| crystal | symmetry | system | functional | remark | result | expt. |
|---|---|---|---|---|---|---|
| Mg2Zn3STe4 | R3m | - | HSE06 | - | calculated band gap 2.13 eV | - |
| HfCu2 | I4/mmm | - | SevenNet-0 (machine-learned potential) | - | formation energy -0.14 eV/atom | - |
| rock-salt InSe | Fm-3m | - | HSE06 | without LO-TO splitting | highest zone-center phonon frequency 88 cm-1 | InSe (γ (3R), R3m): highest zone-centre phonon = 225 cm⁻¹ (single crystal, A1 nonpolar mode, Raman scattering) |
| Ir2CuAl6 | P-3m1 | - | TM | - | formation energy -0.38 eV/atom | - |
| PdAgN2 | R-3m | - | PBEsol | - | formation energy 0.92 eV/atom | - |
| AlN | P42/mnm | pressure: 3 GPa | r2SCAN | - | lowest optical phonon at the zone centre (negative if imaginary) 123.3 cm⁻¹; mean lattice thermal conductivity at 300 K 260.5 W/(m K); lattice thermal conductivity across the c axis at 300 K 224.1 W/(m K); lattice thermal conductivity along the c axis at 300 K 333.4 W/(m K); mean lattice thermal conductivity at 300 K with a single isotope of each element 260.8 W/(m K) | AlN (2H, P63mc) at ambient pressure: thermal conductivity = 2.85 W/(cm K); AlN (P63mc) at ambient pressure: thermal conductivity = 260 W/(m K) (substrate ceramic) |
| Al4PAs2Sb | P-4m2 | - | WC | - | volume 24.0 Å³/atom | - |
| HfTaWMo | Pm | - | TM | doubtful: it includes the strain energy of another functional's geometry | formation energy 0.03 eV/atom | - |
| Ti5Te | C2/m | - | PBEsol | without LO-TO splitting | highest zone-center phonon frequency 267 cm-1 | - |
| WPt3 | Pmmm | - | SG4 | - | density of states within about 0.2 eV of the Fermi level 0.631 states/eV per atom; mean Fermi velocity 5.762 10⁵ m/s | - |
| Mg2Hg2ZnS5 | R3m | - | PBEsol | - | volume 23.0 Å³/atom | - |
| MgZnO2 | P-6m2 | +1.6% uniaxial strain along [1-100] | LDA | - | volume 10.9 Å³/atom | - |
| BaLaNb2O6 | P4/mmm | - | r2SCAN | - | density 6.831 g/cm³; mean distance to the nearest neighbour 2.194 Å; lattice constant a 4.085 Å; lattice constant c 8.130 Å; mean distance from the Nb site to its 6 nearest neighbours 2.040 Å | - |
| SrCaAg2Au2Si4 | C222 | cell parameters taken from SrCaAg2Cu2Si4 | MACE-MPA-0 (machine-learned potential) | without LO-TO splitting | highest zone-center phonon frequency 460 cm-1 | - |
| ordered Hg0.5Zn0.5Se | P3m1 | - | PET-OMAD-S (machine-learned potential) | - | formation energy -0.41 eV/atom | - |
| Rb2K3AuO2Te | Pmm2 | cell parameters taken from Rb2K3AgO2Te | HSE06 | - | calculated smallest direct gap 2.543 eV | - |
| NaInS2 | R-3m | - | HSE06 | - | calculated band gap 2.82 eV | band gap = 2.3 eV |
| CClF3 | Cmc21 | pressure: 6 GPa | HSE06+D3 | - | lattice constant a 6.456 Å; lattice constant b 8.865 Å; lattice constant c 4.311 Å; density 2.812 g/cm³; mean distance to the nearest neighbour 1.407 Å; shortest distance from F to its first shell of neighbours 1.330 Å | - |
| YAgZnAl2 | I4mm | - | HSE12s | - | calculated band gap 0.00 eV | - |
| Ag2HgGeS4 | I-42m | -2% biaxial strain in the (001) plane | mBEEF | - | volume 23.1 Å³/atom | - |
| SbAlNP | P2221 | on the lattice of GaAlNP | HSE06 | - | calculated band gap 0.00 eV | - |
| CrAlH6 | R-3 | - | PBEsol | - | net magnetic moment 0.38 μB/atom | - |
| CsZn4BiAs2 | P4/mmm | +2% uniaxial strain along [001], other dimensions held | PBEsol | - | lowest optical phonon at the zone centre (negative if imaginary) -35.27 cm⁻¹ | - |
| Au3Zn | P-6m2 | - | PBEsol | - | bulk modulus 156 GPa | - |
| Ti3InB | Pm-3m | - | r2SCAN | without LO-TO splitting | highest zone-center phonon frequency 674 cm-1 | - |
| In3Al2P3As2 | R3m | pressure: 6 GPa | HSE06 | - | calculated smallest direct gap 1.843 eV | - |
| MgZnHgCl6 | Cm | - | r2SCANh | doubtful: it includes the strain energy of another functional's geometry | energy of mixing from MgHg2Cl6 and MgZn2Cl6 in the C2/m structure 7.784 meV/atom | - |
| In4BAs5 | R3m | - | PET-OMat-S (machine-learned potential) | without LO-TO splitting | highest zone-center phonon frequency 581 cm-1 | - |
| Zr3TiN4 | Pmm2 | - | PBEsol | - | electron-phonon coupling constant λ 0.346; electrons' mean free path at 300 K 9.171 nm | - |
| Ir | Cmcm | - | HSEsol+SOC | - | density of states within about 0.4 eV of the Fermi level 0.916 states/eV per atom | - |
| 9R-ZnS | - | - | r2SCAN+D3(BJ)-ATM | - | mean electronic relative permittivity 5.400; long-wavelength refractive index (mean over directions) 2.324; birefringence (extraordinary less ordinary index) 0.015 | ZnS (wurtzite, P63mc): size of the birefringence = 0.02; ZnS (zinc blende, F-43m): electronic permittivity = 5.1; ZnS (zincblende, F-43m): refractive index = 2.25 (at 10600 nm) |
| NaTaOCl4 | C2 | - | HSE06+D3(BJ) | - | volume 21.9 Å³/atom | - |